Calculated properties

With HSE06 + one-dimensional multiphonon theory, we obtain for interstitial N in InGaZnO4 (space group P2/m) (with its cations ordered, net spin 0 μB at charge +3 and 1 μB at charge +2) (remark: an unsure charge correction; the repulsion is overstated; such values missed their lab check badly, and real capture can be far faster) a direct nonradiative multiphonon hole capture cross section at T = 300 K, initial charge state +2 of 2.3e-22 cm², a direct nonradiative multiphonon hole capture cross section at T = 150 K, initial charge state +2 of 2.9e-24 cm², a direct nonradiative multiphonon hole capture cross section at T = 450 K, initial charge state +2 of 1.8e-21 cm², a direct multiphonon rate coefficient for hole capture at T = 300 K into the defect with initial charge q = +2 of 1.9e-15 cm³/s and a thermal activation energy of σp near 300 K, hole capture by the defect in charge state +2 of 0.14 eV.
With optB88-vdW//r²SCAN+rVV10, we obtain for the reaction O-H* + WCl5 → O-WCl4* + HCl on amorphous SiO2 with 4.1 OH per nm² (1.45 nm² cell) (remark: r2SCAN+rVV10 missed its lab check on barriers; a lower path may exist; one patch of a glass that a learned potential made; the saddle may be that of another motion; the slab has a lower form) an activation energy from the adsorbed state of 0.60 eV and a ΔETS (vs. separated reactants) of -0.54 eV.